Calculated properties

Crystal, Symmetry, Functional, Magnetic moment per atom [μB/atom]
MgSiO2(OH)2, Pm, r2SCAN+rVV10, 0.0
CeRu5Al4, R-3m, DFT-r2SCAN, 0.0